Crystal  Case  Functional  Substitution energy [eV]
cubic gallium nitride  arsenic replacing nitrogen (As_N), 1 in 27  r²SCAN  3.47